compound; case; method; remark; minimum Al–Al pair distance r_min [Å]; shortest Al–O distance [Å]; shortest Al–Ti distance [Å]; minimum O–O pair distance r_min [Å]; shortest O–Ti distance [Å]; minimum Ti–Ti pair distance r_min [Å]
Ti48Al12O40 in the amorphous state; melt-quenched; PBEsol; a learned potential made the glass; 2.49; 1.79; 2.51; 2.37; 1.83; 2.54